Computed values

With DFT-r2SCAN, we obtain for FeSbTe (Pmn21) a calculated band gap of 0.0 eV.
Calculations on Sr2HfSnO6 (Fm-3m) with DFT-r2SCAN yield a calculated band gap of 4.9 eV.